Task: estimate the SCAN result for Ga4NP2As (P3m1).
Answer: density of states within about 0.2 eV of the Fermi level 0.049 states/eV per atom

Task: estimate the r2SCAN result for Pd₄Au₂Ag₃ (C2/m, #12).
Answer: volume 16 Å³/atom

Task: estimate the PBEsol result for Ta₄Ir₅Sb₅ (I4̄, #82).
Answer: mean electron mass 0.57 m_e

Task: estimate the r2SCAN result for SnSb₂Se₂Te₂ (Imm2, #44).
Answer: lattice constant a 5.965 Å, lattice constant b 6.056 Å, lattice constant c 12.19 Å, density 5.847 g/cm³ and mean distance to the nearest neighbour 2.768 Å